First-principles data

crystal; case; theory; remark; average Zn bond length [Å]; ECN of Zn; average Ti bond length [Å]; ECN of Ti
TiO2 (anatase) with mixed substitutional and interstitial Zn doping (1 in place of Ti and 1 interstitial per 16 f.u.); stress-free Pmm2 phase, lowest-energy configuration sampled; r2SCAN+rVV10; not checked against measurements; 2.018; 5.1; 1.946; 5.8